We ran r²SCAN on beta-ZrNiH [Cmcm] and found that its Zr 4d projected DOS at the Fermi level (states/eV per Zr atom) is 0.76, its Ni 3d projected DOS at the Fermi level (states/eV per Ni atom) is 0.39 and its H 1s projected DOS at the Fermi level (states/eV per H atom) is 0.026.

When Y3TaRu4 [P4/mmm] is calculated with r²SCAN, the Re ε_r at 633 nm wavelength is 0.78 and the imaginary part of the dielectric constant at a wavelength of 633 nm is 15.

We ran r²SCAN on tetragonal Al1 Pd2 Zr3 [P4/mmm] and found that its Zr 4d projected DOS at the Fermi level (states/eV per Zr atom) is 1.27, its Pd 4d projected DOS at the Fermi level (states/eV per Pd atom) is 0.37 and its Al 3p projected DOS at the Fermi level (states/eV per Al atom) is 0.23.

We ran r²SCAN on MgZnGa6 [P4/mmm] and found that its NN Ga–Ga separation is 2.44 Å, its shortest Zn–Ga distance is 2.62 Å and its shortest Mg–Ga distance is 3.11 Å.

When tetragonal Ge1 Pt3 Sr1 [P4/nmm] is calculated with r²SCAN, the electric field gradient V_zz at Sr is 2.40 ×10²¹ V/m², the quadrupole asymmetry parameter for strontium is 0.00, the absolute value of the nuclear quadrupole coupling constant of strontium is 17.7 MHz, the highest Sr NQR frequency is 2.95 MHz, the electric field gradient V_zz at Ge is -7.63 ×10²¹ V/m² and the quadrupole asymmetry parameter for germanium is 0.00.

We ran r²SCAN+rVV10 on orthorhombic Cu1 K1 S1 Te2 Zr1 [Cmcm] and found that its ⟨q_Bader⟩(K) is 0.80 e, its ⟨q_Bader⟩(Cu) is 0.31 e, its ⟨q_Bader⟩(Zr) is 1.90 e, its ⟨q_Bader⟩(Te) is -0.93 e and its ⟨q_Bader⟩(S) is -1.16 e.

When Ba2CuAuAs2 [P-6m2] is calculated with r²SCAN+rVV10, the calculated band gap is 0.00 eV.

When monoclinic B2 Cs1 H1 O9 P2 [P21/c] is calculated with HSE, the calculated E_g (direct) is 7.90 eV and the calculated electronic band gap E_g with SOC included is 7.90 eV.

We ran r²SCAN+rVV10 on monoclinic C7H10N2O6 [P21] and found that its average electron effective mass is 7.60 m_0.

When rhombohedral Li4 S8 Ti1 U3 [R-3m] is calculated with r²SCAN, the V/N is 20.1 Å³ per atom.

We ran r²SCAN on orthorhombic Ac1 Ga3 Sr1 [Cmcm] and found that its NN Ga–Ga separation is 2.53 Å, its shortest Sr–Ga distance is 3.32 Å and its shortest Ac–Ga distance is 3.45 Å.

We ran r²SCAN on tetragonal Al8 Ni1 Zr2 [P4/mmm] and found that its ΔH_f is -0.51 eV per atom.